{"formula": "gaseous TiEtCl", "case": "name: chloro(ethyl)titanium", "xc": "ωB97X-D3(BJ)", "central atom–ligand distance d(Ti–C) [angstrom]": 2.099, "Ti–Cl interatomic distance [angstrom]": 2.265, "carbon–titanium–chlorine angle [°]": 141}
{"formula": "amorphous InGaZnO4 network", "case": "reaction Ga-O + HF → Ga-F + H-O of one molecule with one Ga-O bond, single reaction site picked for a low TS: breaking bond 1.84 Å, first shell of attacked Ga 4 O, first shell of leaving O 3 Ga, angles to the bond at leaving atom 114° and 152°", "xc": "rev-vdW-DF2 on r2SCAN+rVV10 geometries", "remark": "the same calculation in r2SCAN+rVV10 missed its lab check on reaction energies; a learned potential made the glass; other bonds change too; the search is unsure in glasses with a metal; the molecule falls apart with no barrier; the attacked bond doesn't fully break", "energy of the product minus that of the free molecule plus the empty glass [eV]": -0.52}
{"formula": "substitutional N at the O site in a-InGaZnO with In:Ga:Zn = 2:1:2", "case": "O site, bond lengths before defect formation: 1.80 Å to Ga, 1.96 Å to Zn, 2.10 Å to In, εF at CBM, vs. ½N2 and ½O2", "xc": "r2SCAN", "remark": "a learned potential made the glass; not checked against measurements, and a related check on crystals missed; one site in one model", "formation energy of the defect in the +1 charge state [eV]": 5.76, "formation energy of the defect in the -1 charge state [eV]": 4.36}
{"formula": "aqueous-phase conversion of [SiO(OH)3]⁻ to [Si(C3H4O3)(OH)3]⁻ by C3H6O3 with release of H2O", "case": "ligand, in any protonation state: L-lactate", "xc": "ωB97M-V/SMD//B3LYP-D4 with 12 explicit outer waters", "remark": "not checked against measurements, and ωB97M-V/SMD's mean absolute error on binding constants is 1.8 log units", "log K value for the reaction at 25 °C": 6.2, "ΔG°_rxn(25 °C) [kJ/mol]": -35.6}